Relaxed structures from a DFT study of these cases:
- N on O's site with added F near the interface of amorphous Al2O3 on amorphous InGaZnO4
- N on O's site near the interface of amorphous Al2O3 on amorphous InGaZnO4

They can include metastable forms and reference structures, such as a clean host or a free molecule. Learned potentials proposed many of the starting structures, and made any amorphous part.

A periodic cell (Al52Ga20In20NO157Zn20, charge +5), relaxed in r2SCAN:
270
Lattice="11 0 0 0 11 0 0 0 25.6374" pbc="T T T"
Ga 8.293 3.675 0.219
O 7.528 9.44 0.312
O 0.278 9.868 0.271
In 2.538 3.856 0.452
Zn 3.528 0.482 0.64
Zn 6.87 0.224 0.672
O 5.693 7.15 0.752
Ga 5.757 5.239 1.005
O 8.932 5.282 0.983
In 10.914 6.098 1.006
In 9.4 9.062 1.048
In 3.549 7.469 1.115
O 5.852 3.177 1.183
O 1.389 7.65 1.178
O 3.865 5.237 1.485
O 9.015 2.588 1.55
Zn 10.919 2.813 1.556
O 3.367 9.793 1.638
O 0.405 0.913 1.74
O 3.133 2.167 1.653
Zn 1.479 9.581 1.841
O 0.751 4.444 2.149
O 5.89 0.29 2.472
O 9.742 7.475 2.475
Ga 5.796 2.126 2.623
O 8.835 10.415 2.676
Zn 8.453 5.841 2.767
O 6.385 5.424 2.857
Ga 10.42 0.212 3.116
O 4.178 7.61 3.152
Zn 4.36 4.753 3.32
Ga 2.824 1.969 3.414
Zn 8.873 2.791 3.421
In 4.33 9.865 3.489
O 0.5 9.653 3.573
O 7.142 2.171 3.943
O 4.593 2.806 3.964
O 9.546 4.548 4.047
Ga 0.506 4.745 3.966
O 1.035 6.55 3.998
In 6.11 7.244 3.985
Ga 10.76 7.917 3.962
O 2.982 0.363 4.233
O 1.587 3.032 4.275
In 7.434 10.91 4.289
O 10.023 1.455 4.381
Zn 2.835 7.055 4.526
O 6.049 9.29 4.541
O 8.076 6.895 4.744
O 3.561 5.264 5.025
Zn 1.73 10.111 5.067
O 3.135 8.797 5.328
Ga 5.913 2.489 5.442
Zn -0.001 2.436 5.673
In 8.451 5.076 5.756
O 10.552 8.028 5.779
O 6.223 0.777 5.929
O 8.662 10.204 5.896
In 2.471 3.804 6.042
O 0.495 4.614 5.963
O 5.55 6.861 5.975
O 6.804 3.946 6.21
Zn 5.154 5.078 6.352
In 8.539 8.19 6.505
Zn 0.156 6.377 6.675
In 4.725 8.57 6.706
O 4.332 3.162 6.784
O 0.939 10.498 6.809
O 1.483 2.241 7.055
O 9.677 2.316 7.203
In 9.892 0.108 7.318
Zn 2.556 0.614 7.417
O 9.209 6.17 7.355
O 1.645 7.25 7.594
O 4.165 10.448 7.592
O 6.802 8.78 7.676
Ga 0.928 8.922 7.826
In 6.402 10.886 7.791
O 5.107 5.349 8.434
O 10.16 8.955 8.434
Ga 4.441 2.627 8.536
In 8.055 2.544 8.614
O 8.305 0.285 8.674
O 6.093 1.863 8.664
In 0.244 2.874 8.729
N 6.211 5.767 8.864
O 7.114 4.913 8.986
O 4.38 8.079 8.953
Zn 2.701 7.028 9.11
O 3.172 1.398 9.201
O 10.885 0.861 9.342
Zn 9.207 5.645 9.279
O 2.002 9.561 9.271
Ga 3.871 9.85 9.464
O 9.485 3.742 9.594
In 6.376 8.168 9.73
O 1.633 3.902 9.85
O 5.662 10.325 9.903
Zn 1.506 0.161 10.138
Ga 9.92 8.111 10.089
O 4.448 3.439 10.19
O 10.814 6.521 10.202
O 8.208 7.309 10.195
In 9.309 0.283 10.643
Zn 6.018 1.234 10.609
O 7.877 1.81 10.746
Ga 2.764 2.741 10.835
O 2.946 6.388 10.839
Ga 4.27 5 11.125
O 5.531 6.254 11.411
O 9.888 9.447 11.357
In 1.07 5.342 11.482
O 1.913 1.315 11.55
O 3.426 9.442 11.623
In 9.079 3.109 11.809
Ga 4.259 7.631 11.916
Zn 7.592 6.508 11.972
O 5.916 8.598 12.114
O 10.919 3.755 12.246
O 3.054 4.1 12.242
O 5.101 1.263 12.26
O 8.029 4.752 12.404
Zn 5.035 10.368 12.499
O 10.014 1.098 12.571
Ga 0.84 1.267 13.019
O 8.313 7.859 13.244
Ga 9.843 8.957 13.182
Ga 2.304 9.167 13.242
O 0.582 8.278 13.307
O 3.299 7.474 13.428
O 0.812 5.619 13.586
Ga 5.922 2.073 13.67
O 7.775 2.314 13.753
O 5.763 3.902 13.802
O 1.497 10.771 13.836
Ga 6.72 8.545 13.89
Al 7.657 4.202 14.048
Zn 3.861 4.283 13.975
Al 0.069 4.089 14.073
O 6.3 10.322 14.119
O 1.008 2.576 14.23
Al 0.67 7.028 14.58
O 9.52 10.008 14.633
In 9.195 1.09 14.802
O 9.403 3.996 14.776
O 7.37 5.684 15.012
O 3.17 9.346 14.999
O 4.067 5.782 15.328
Al 3.646 7.61 15.297
O 5.693 7.698 15.251
O 5.31 1.547 15.373
O 10.2 7.301 15.502
Al 1.978 10.498 15.609
Al 6.147 0.019 15.739
O 3.098 3.507 15.686
O 1.96 6.903 15.715
Al 5.762 5.827 15.85
Al 1.321 2.554 16.025
O 0.678 4.333 15.972
Al 8.648 6.541 15.965
Al 2.378 5.174 16.096
O 2.244 1.085 16.238
Al 9.848 9.027 16.158
O 7.798 0.377 16.254
O 10.473 1.969 16.297
O 8.168 8.28 16.307
O 0.522 9.698 16.312
Al 4.587 2.825 16.435
Al 9.732 3.634 16.629
O 5.72 4.179 16.698
O 5.518 9.804 16.821
Al 6.522 8.284 16.97
O 8.894 5.222 17.144
O 8.029 2.889 17.195
O 3.919 7.726 17.276
O 6.59 6.448 17.392
Al 7.239 4.425 17.596
O 2.735 10.239 17.63
Al 7.87 1.245 17.798
O 2.49 5.263 17.841
O 4.245 2.029 17.928
Al 4.173 9.358 17.863
O 1.49 2.635 17.99
Al 1 9.636 18.029
Al 2.604 1.109 18.115
Al 2.718 6.932 18.347
O 10.285 3.552 18.444
O 10.135 9.141 18.397
O 6.446 0.616 18.634
O 1.355 8.012 18.561
O 9.32 0.873 18.726
Al 10.871 1.85 18.705
Al 1.139 4.35 18.652
O 6.759 8.562 18.729
O 0.864 0.25 18.793
O 0.1 5.785 18.858
Al 9.432 5.094 19.202
Al 7.195 6.84 19.168
O 7.452 4.795 19.312
O 8.935 6.887 19.323
Al 10.683 7.478 19.252
Al 5.082 1.58 19.471
O 4.54 9.387 19.636
Al 9.46 10.327 19.594
Al 6.367 10.028 19.795
O 3.314 0.933 19.864
O 3.449 6.771 19.943
O 1.892 4.255 20.325
O 0.452 1.937 20.441
O 5.957 2.859 20.447
O 5.947 6.439 20.377
O 7.988 10.237 20.492
Al 0.979 0.204 20.694
Al 6.143 4.668 20.787
Al 4.831 7.805 20.751
O 2.088 9.777 20.843
O 5.551 0.406 20.877
O 9.761 4.726 20.915
Al 3.756 10.529 20.933
O 0.1 7.505 20.981
O 10.455 10.343 21.014
Al 2.944 5.502 21.062
Al 1.317 3.014 21.467
O 6.18 8.841 21.468
O 4.372 4.62 21.67
Al 6.574 1.704 21.792
Al 0.036 5.803 21.795
Al 1.669 8.177 21.757
O 3.605 8.205 22.037
O 1.798 6.284 22.149
Al 7.603 9.64 22.114
O 8.25 2.335 22.212
O 7.191 4.857 22.292
Al 8.877 4.171 22.363
O 0.979 0.474 22.511
O 2.687 2.459 22.514
O 0.413 3.967 22.603
Al 10.608 10.216 22.822
O 3.869 10.929 22.754
Al 4.133 3.387 22.921
O 7.02 0.121 23.028
O 9.06 9.064 22.961
O 5.588 2.393 23.13
O 9.777 5.925 23.088
Al 2.456 0.837 23.289
O 0.783 8.865 23.27
Al 6.588 5.751 23.696
O 5.034 6.441 23.743
Al 9.263 7.452 23.738
Al 4.134 7.9 23.662
Al 5.357 10.812 23.725
Al 8.639 1.615 23.809
O 9.984 0.478 24.178
O 9.315 3.485 24.179
O 7.581 7.148 24.234
Al 0.096 3.875 24.287
O 5.348 9.117 24.287
O 4.06 3.479 24.706
O 2.826 8.021 24.817
O 2.134 0.481 24.952
Al 5.702 2.609 25.007
Al 1.045 8.386 24.997
O 6.676 4.561 25.069
O 5.186 0.778 25.243
O 7.476 1.916 25.15
O 1.038 5.08 25.168
O 10.275 7.652 25.201
Al 6.526 8.182 25.227
O 0.606 2.529 25.328
Al 0.423 0.686 25.472

A periodic cell (Al52Ga20In20NO157Zn20, charge +5), relaxed in r2SCAN:
270
Lattice="11 0 0 0 11 0 0 0 25.6374" pbc="T T T"
Ga 8.304 3.649 0.232
O 7.555 9.456 0.301
O 0.27 9.89 0.28
In 2.532 3.872 0.472
Zn 6.874 0.216 0.712
Zn 3.518 0.52 0.655
O 5.695 7.165 0.71
O 8.979 5.265 0.932
Ga 5.759 5.264 0.976
In 10.942 6.111 1.064
In 3.547 7.494 1.113
In 9.405 9.061 1.096
O 5.888 3.17 1.203
O 1.384 7.685 1.162
O 3.886 5.269 1.434
O 9.025 2.615 1.604
O 3.359 9.812 1.607
O 3.122 2.186 1.662
Zn 10.94 2.845 1.663
O 0.379 0.927 1.759
Zn 1.477 9.618 1.867
O 0.864 4.467 2.178
O 5.903 0.279 2.485
O 9.678 7.446 2.518
Ga 5.864 2.12 2.657
Zn 8.469 5.701 2.742
O 8.818 10.423 2.696
O 6.388 5.45 2.829
Ga 10.404 0.228 3.149
O 4.238 7.686 3.108
Zn 4.429 4.712 3.268
Ga 2.893 1.977 3.446
Zn 8.855 2.787 3.496
In 4.35 9.888 3.458
O 0.483 9.68 3.585
O 4.638 2.809 3.935
O 1.149 6.729 3.885
O 7.127 2.126 4.043
Ga 1.189 4.856 3.967
In 6.108 7.249 3.988
Ga 10.766 7.928 3.955
O 9.348 4.556 4.081
O 3.018 0.348 4.214
O 1.643 2.946 4.331
O 10.017 1.455 4.425
In 7.488 10.898 4.401
O 3.095 5.146 4.584
Zn 2.97 7.121 4.587
O 6.025 9.302 4.635
O 7.854 6.907 5.051
Zn 1.721 10.157 5.089
O 3.152 8.883 5.316
Ga 5.82 2.395 5.543
Zn 0.045 2.586 5.584
In 8.398 5.025 5.803
O 4.987 6.793 5.774
O 10.522 7.936 5.758
O 0.602 4.654 5.854
O 8.831 10.157 5.852
O 6.429 0.754 6.093
In 2.615 3.839 6.199
O 6.671 3.931 6.364
O 4.187 2.432 6.597
Zn 0.203 6.35 6.605
In 8.599 8.213 6.605
In 4.809 8.69 6.61
Zn 5.316 5.269 6.743
O 0.99 10.48 6.858
O 1.428 2.289 7.062
O 9.679 2.353 7.155
In 9.955 0.146 7.281
Zn 2.732 0.792 7.301
O 9.187 6.094 7.421
O 1.612 7.189 7.653
O 6.782 8.793 7.666
O 4.134 10.43 7.681
O 3.805 4.743 7.865
Ga 0.992 8.891 7.89
In 6.283 10.954 7.998
Ga 4.349 2.899 8.434
O 10.161 8.924 8.414
In 8.083 2.454 8.522
N 6.509 5.72 8.628
O 8.301 0.268 8.666
O 6.041 2.043 8.682
In 0.254 2.905 8.703
Zn 2.981 6.45 8.785
O 4.415 7.905 8.845
O 3.111 1.656 9.189
O 10.842 0.917 9.344
O 6.796 4.836 9.283
Zn 9.558 5.653 9.26
O 1.95 9.591 9.34
O 9.424 3.777 9.54
Ga 3.791 9.611 9.466
In 6.37 8.198 9.737
O 1.574 3.988 9.885
Zn 1.568 0.305 10.002
O 5.567 10.209 9.962
O 8.184 7.266 10.141
Ga 9.878 8.154 10.082
O 4.586 3.482 10.268
O 10.823 6.611 10.345
In 9.274 0.323 10.647
Zn 5.906 1.914 10.679
O 7.864 1.89 10.722
Ga 2.748 2.799 10.787
O 3.009 6.372 10.766
Ga 4.303 5.025 11.206
O 5.582 6.291 11.335
O 9.775 9.465 11.36
O 1.914 1.363 11.525
In 1.154 5.423 11.526
O 3.445 9.398 11.587
In 9.11 3.164 11.758
Ga 4.251 7.627 11.883
Zn 7.616 6.519 11.956
O 5.93 8.582 12.126
Zn 5.201 10.405 12.168
O 5.133 1.29 12.268
O 10.902 3.869 12.25
O 3.052 4.107 12.253
O 7.98 4.741 12.391
O 10.015 1.149 12.553
Ga 0.853 1.277 12.988
Ga 9.838 8.937 13.163
Ga 2.337 9.184 13.207
O 8.309 7.835 13.268
O 0.594 8.281 13.284
O 3.308 7.464 13.414
O 0.917 5.613 13.644
Ga 5.933 2.035 13.72
O 7.777 2.32 13.793
O 5.747 3.876 13.798
O 1.499 10.775 13.81
Ga 6.707 8.572 13.882
Zn 3.849 4.247 13.994
Al 7.648 4.192 14.043
Al 0.073 4.113 14.069
O 6.358 10.356 14.1
O 0.988 2.583 14.219
Al 0.708 7.054 14.576
O 9.531 10.008 14.605
In 9.202 1.088 14.787
O 9.408 4.051 14.777
O 7.355 5.663 15.026
O 3.147 9.335 14.995
O 4.059 5.777 15.329
Al 3.651 7.612 15.286
O 5.696 7.699 15.254
O 5.318 1.535 15.415
O 10.215 7.302 15.47
Al 1.958 10.496 15.582
Al 6.176 0.004 15.73
O 3.088 3.498 15.702
O 1.967 6.923 15.749
Al 5.751 5.828 15.857
Al 8.668 6.525 15.922
Al 1.309 2.549 16.018
O 0.67 4.329 15.998
Al 2.368 5.178 16.093
Al 9.844 9.024 16.111
O 2.223 1.073 16.239
O 7.823 0.371 16.266
O 10.464 1.979 16.293
O 8.185 8.258 16.31
O 0.507 9.7 16.317
Al 4.585 2.822 16.451
Al 9.74 3.652 16.623
O 5.71 4.18 16.713
O 5.536 9.801 16.82
Al 6.533 8.275 16.967
O 8.036 2.907 17.198
O 8.908 5.246 17.154
O 3.935 7.731 17.279
O 6.582 6.442 17.407
Al 7.242 4.444 17.589
O 2.735 10.236 17.646
Al 7.877 1.257 17.798
O 2.479 5.266 17.844
O 4.231 2.027 17.94
Al 4.183 9.366 17.857
O 1.486 2.627 17.997
Al 0.999 9.638 18.032
Al 2.598 1.101 18.117
Al 2.726 6.939 18.332
O 10.146 9.14 18.441
O 10.29 3.564 18.452
O 6.453 0.625 18.64
O 1.354 8.007 18.565
O 9.322 0.886 18.74
Al 10.872 1.855 18.713
Al 1.143 4.339 18.652
O 6.778 8.563 18.73
O 0.861 0.251 18.804
O 0.104 5.783 18.917
Al 9.423 5.082 19.224
Al 7.194 6.84 19.171
Al 10.68 7.492 19.245
O 7.462 4.798 19.315
O 8.943 6.884 19.363
Al 5.079 1.581 19.473
O 4.549 9.39 19.635
Al 9.465 10.341 19.609
Al 6.376 10.031 19.794
O 3.305 0.935 19.876
O 3.458 6.772 19.933
O 1.889 4.25 20.328
O 5.953 2.86 20.449
O 5.947 6.437 20.378
O 0.447 1.944 20.453
O 7.993 10.246 20.504
Al 0.989 0.208 20.7
Al 6.14 4.665 20.791
Al 4.837 7.81 20.751
O 2.098 9.777 20.847
O 5.548 0.406 20.879
O 9.752 4.707 20.942
Al 3.767 10.539 20.94
Al 2.957 5.495 21.036
O 0.114 7.493 20.99
O 10.469 10.332 21.027
Al 1.324 3.01 21.485
O 6.189 8.841 21.463
O 4.365 4.613 21.668
Al 6.565 1.7 21.798
Al 0.028 5.761 21.832
Al 1.695 8.215 21.785
O 3.611 8.204 22.041
O 1.789 6.307 22.102
Al 7.605 9.642 22.125
O 8.241 2.324 22.206
O 7.184 4.855 22.292
Al 8.844 4.14 22.378
O 0.991 0.479 22.509
O 2.696 2.462 22.521
O 0.452 3.997 22.626
Al 10.611 10.234 22.844
O 3.871 10.931 22.766
Al 4.139 3.39 22.941
O 7.02 0.125 23.033
O 9.066 9.067 22.964
O 5.593 2.394 23.14
O 9.777 5.944 23.096
Al 2.459 0.845 23.305
O 0.783 8.87 23.276
Al 6.591 5.755 23.699
O 5.027 6.425 23.698
Al 4.149 7.9 23.67
Al 5.358 10.822 23.744
Al 8.63 1.604 23.808
Al 9.266 7.464 23.767
O 9.989 0.49 24.169
O 9.31 3.484 24.154
O 7.577 7.157 24.224
Al 0.085 3.894 24.315
O 5.363 9.119 24.275
O 4.063 3.476 24.72
O 2.825 8.022 24.801
O 2.117 0.519 24.964
Al 5.706 2.608 25.033
Al 1.041 8.402 25.021
O 6.682 4.561 25.065
O 7.491 1.917 25.162
O 1.03 5.107 25.178
O 10.271 7.665 25.225
Al 6.549 8.207 25.228
O 5.193 0.782 25.257
O 0.568 2.56 25.374
Al 0.411 0.716 25.51

A periodic cell (Al52Ga20In20NO157Zn20, charge +4, net moment 1 μB), relaxed in r2SCAN:
270
Lattice="11 0 0 0 11 0 0 0 25.6374" pbc="T T T"
Ga 8.298 3.672 0.228
O 7.525 9.438 0.323
O 0.286 9.868 0.264
In 2.538 3.848 0.475
Zn 6.88 0.227 0.709
Zn 3.539 0.486 0.666
O 5.697 7.13 0.755
Ga 5.75 5.213 1.022
O 8.937 5.277 0.987
In 10.918 6.097 1.02
In 9.406 9.074 1.046
In 3.551 7.449 1.123
O 5.84 3.165 1.185
O 1.394 7.651 1.175
O 3.863 5.221 1.513
O 9.007 2.586 1.564
Zn 10.911 2.807 1.567
O 0.395 0.909 1.738
O 3.123 2.16 1.673
O 3.37 9.791 1.65
Zn 1.481 9.582 1.836
O 0.739 4.434 2.157
O 5.894 0.308 2.5
O 9.742 7.48 2.452
Ga 5.798 2.151 2.653
O 8.818 10.446 2.658
Zn 8.468 5.831 2.779
O 6.39 5.392 2.855
Ga 10.406 0.228 3.124
O 4.188 7.574 3.144
Ga 2.827 1.985 3.441
Zn 8.871 2.81 3.439
Zn 4.367 4.778 3.381
O 0.467 9.649 3.538
In 4.307 9.855 3.509
Ga 10.753 7.9 3.946
O 7.131 2.239 3.959
O 4.581 2.816 3.984
Ga 0.503 4.741 3.98
O 1.033 6.542 3.952
In 6.126 7.225 3.955
O 9.534 4.559 4.078
O 2.968 0.375 4.261
O 1.596 3.049 4.293
In 7.427 10.93 4.288
O 10.043 1.482 4.386
Zn 2.826 7.02 4.532
O 6.04 9.279 4.536
O 8.098 6.91 4.697
Zn 1.696 10.076 5.019
O 3.565 5.266 5.089
O 3.121 8.789 5.244
Ga 5.886 2.516 5.49
Zn 10.969 2.508 5.703
In 8.367 5.104 5.765
O 10.563 8.02 5.753
O 6.3 0.809 5.914
O 5.574 6.8 5.923
O 8.684 10.228 5.872
O 0.498 4.615 5.961
In 2.48 3.811 6.079
O 6.772 3.945 6.301
In 8.581 8.21 6.505
Zn 5.12 5.112 6.615
In 4.795 8.563 6.567
Zn 0.117 6.354 6.708
O 0.916 10.516 6.746
O 4.305 3.057 6.828
O 1.485 2.253 7.079
Zn 2.583 0.61 7.188
O 9.668 2.362 7.226
In 9.894 0.173 7.296
O 9.191 6.174 7.346
O 4.251 10.47 7.296
O 1.596 7.272 7.533
O 6.84 8.768 7.601
In 6.496 10.868 7.75
Ga 0.883 8.941 7.758
O 10.12 8.965 8.378
Ga 4.376 2.442 8.576
In 7.98 2.662 8.625
O 4.99 5.253 8.648
O 8.341 0.335 8.666
O 6.082 1.804 8.674
N 6.291 5.743 8.719
O 4.355 8.157 8.736
In 0.242 2.855 8.771
O 3.24 1.001 9.077
O 7.136 4.826 9.146
Zn 2.635 7.284 9.095
Ga 3.909 10.029 9.14
O 2.038 9.493 9.197
O 10.948 0.827 9.344
Zn 9.107 5.63 9.289
O 9.51 3.732 9.628
In 6.282 8.002 9.58
O 5.664 10.267 9.81
O 1.632 3.888 9.882
Ga 9.869 8.123 10.037
Zn 1.608 0.138 10.113
O 4.309 3.25 10.217
O 10.759 6.533 10.183
O 8.164 7.341 10.171
In 9.334 0.314 10.617
Zn 6.05 1.126 10.613
Ga 4.279 5.074 10.655
O 2.909 6.466 10.742
O 7.873 1.817 10.754
Ga 2.683 2.874 11.085
O 5.487 6.33 11.242
O 9.884 9.454 11.314
In 1.064 5.422 11.461
O 1.939 1.317 11.566
O 3.334 9.431 11.735
In 9.072 3.146 11.79
Zn 7.516 6.523 11.921
Ga 4.193 7.622 11.929
O 10.931 3.782 12.22
O 3.114 4.323 12.179
O 5.824 8.589 12.201
O 5.128 1.234 12.271
O 8.029 4.791 12.419
Zn 4.948 10.35 12.531
O 10.02 1.113 12.561
Ga 0.834 1.229 13.025
Ga 9.809 8.93 13.117
O 8.276 7.855 13.224
O 0.552 8.26 13.307
Ga 2.27 9.147 13.273
O 3.266 7.405 13.466
O 0.823 5.613 13.583
Ga 5.933 2.07 13.671
O 7.787 2.325 13.753
O 5.787 3.898 13.857
Zn 3.927 4.439 13.893
Ga 6.686 8.556 13.886
O 1.454 10.754 13.885
Al 0.075 4.083 14.043
Al 7.664 4.215 14.054
O 6.301 10.336 14.147
O 1.026 2.577 14.201
Al 0.674 7.011 14.577
O 9.512 10.007 14.563
In 9.194 1.092 14.78
O 9.417 4.008 14.771
O 7.378 5.682 15.046
O 3.135 9.32 15.027
Al 3.636 7.596 15.309
O 5.704 7.705 15.289
O 5.333 1.557 15.388
O 4.085 5.785 15.369
O 10.193 7.29 15.48
Al 1.955 10.484 15.644
O 3.107 3.512 15.655
O 1.949 6.881 15.736
Al 6.16 0.027 15.756
Al 5.777 5.837 15.888
Al 1.339 2.552 16
O 0.679 4.319 15.977
Al 8.652 6.54 15.988
Al 9.837 9.025 16.045
Al 2.387 5.153 16.095
O 2.248 1.08 16.242
O 7.823 0.364 16.263
O 10.484 1.963 16.273
O 8.191 8.291 16.331
O 0.472 9.704 16.349
Al 4.592 2.843 16.419
Al 9.764 3.637 16.617
O 5.726 4.19 16.74
O 5.518 9.819 16.847
Al 6.535 8.301 16.979
O 8.052 2.885 17.192
O 8.916 5.22 17.162
O 3.921 7.722 17.29
O 6.62 6.464 17.414
Al 7.262 4.411 17.606
O 2.711 10.228 17.633
Al 7.896 1.243 17.799
O 2.497 5.25 17.845
O 4.25 2.032 17.918
Al 4.16 9.358 17.864
O 1.498 2.629 17.996
Al 2.609 1.109 18.113
Al 0.966 9.627 18.069
Al 2.72 6.921 18.349
O 10.301 3.549 18.449
O 10.171 9.139 18.534
O 6.467 0.627 18.642
O 1.366 8.001 18.577
O 9.335 0.88 18.749
Al 10.888 1.851 18.722
Al 1.149 4.344 18.659
O 6.779 8.574 18.744
O 0.873 0.255 18.821
O 0.115 5.782 18.896
Al 9.446 5.087 19.215
Al 7.209 6.847 19.176
O 7.465 4.781 19.324
Al 10.689 7.481 19.289
O 8.945 6.873 19.35
Al 5.09 1.586 19.461
O 4.544 9.387 19.639
Al 9.466 10.345 19.643
Al 6.374 10.036 19.798
O 3.329 0.932 19.86
O 3.461 6.765 19.945
O 1.911 4.249 20.332
O 5.96 6.439 20.381
O 0.462 1.945 20.463
O 5.958 2.858 20.455
O 7.985 10.254 20.519
Al 0.982 0.212 20.722
Al 6.155 4.667 20.787
Al 4.838 7.805 20.751
O 5.554 0.407 20.879
O 9.772 4.71 20.932
O 2.091 9.783 20.862
Al 3.764 10.534 20.937
O 0.104 7.503 21.017
Al 2.957 5.502 21.067
O 10.449 10.379 21.067
Al 1.337 3.018 21.481
O 6.184 8.839 21.479
O 4.384 4.622 21.679
Al 6.572 1.7 21.798
Al 0.048 5.794 21.811
Al 1.677 8.178 21.772
O 3.612 8.202 22.042
Al 7.604 9.638 22.131
O 8.248 2.33 22.221
O 1.813 6.281 22.158
O 7.196 4.856 22.3
Al 8.876 4.165 22.372
O 0.995 0.481 22.541
O 2.707 2.457 22.521
O 0.442 3.975 22.619
O 3.882 10.926 22.765
Al 4.144 3.394 22.933
Al 10.617 10.223 22.854
O 7.021 0.118 23.044
O 9.061 9.061 22.98
O 5.594 2.393 23.142
O 9.784 5.917 23.101
Al 2.476 0.841 23.308
O 0.795 8.868 23.284
Al 6.593 5.743 23.708
O 5.038 6.43 23.745
Al 9.268 7.445 23.747
Al 4.142 7.89 23.666
Al 5.364 10.802 23.744
Al 8.637 1.611 23.819
O 9.986 0.479 24.194
O 9.322 3.481 24.182
O 7.585 7.141 24.244
Al 0.103 3.88 24.298
O 5.355 9.105 24.297
O 4.061 3.477 24.718
O 2.836 8.011 24.823
O 2.15 0.489 24.971
Al 5.705 2.6 25.019
Al 1.053 8.378 25.005
O 6.679 4.551 25.077
O 7.481 1.912 25.16
O 1.046 5.083 25.182
O 10.282 7.65 25.204
Al 6.531 8.172 25.241
O 5.192 0.77 25.258
O 0.61 2.532 25.335
Al 0.434 0.69 25.481
